r2SCAN+rVV10 predicts that the W_Zn defect in MgZnSe2 (space group No. 115) (alloy with ordered site occupancies) (remark: this charge state isn't settled) has a W–Se nearest-neighbour bond length for charge +1 of 2.51 angstrom and an off-center displacement of W (charge state +1) of 0.09 angstrom.

DD-RSH-CAM predicts that the W_As defect in monoclinic As2Se3 (site 4e (3 × Se, mean bond length 2.43 Å)) has a W–Se nearest-neighbour bond length for charge -1 of 2.39 angstrom and an off-center displacement of W (charge state -1) of 0.90 angstrom.